Calculated properties

At the PET-OMat-S (machine-learned potential) level, NbW3Si8 in Immm shows a ΔHf of -0.36 eV/atom.
According to SevenNet-0 (machine-learned potential), SnGeSi2O8 in Pm has a ΔHf of -2.06 eV/atom.
At the PBEsol level, rhombohedral B5P3Sb2 in #160 shows a ΔHf of 0.05 eV/atom.
According to PBE, tetragonal PtPdGa2 in #123 has a ΔHf of -0.52 eV/atom.
According to rev-vdW-DF2, hexagonal B2NSb in #187 has a ΔHf of 1.53 eV/atom.
According to PBEsol, cubic RbBr in #216 has a ΔHf of -1.75 eV/atom. Experiment gives RbBr (Fm-3m) a formation enthalpy of -95.82 kcal/mol (298 K).
At the r2SCAN+rVV10 level, orthorhombic PdFePtNi in #47 (remark: doubtful: it includes the strain energy of another functional's geometry) shows a ΔHf of -0.21 eV/atom.
At the optB86b-vdW level, orthorhombic ordered WS1.5Te0.5 in #31 (remark: doubtful: it includes the strain energy of another functional's geometry) shows a ΔHf of -0.72 eV/atom.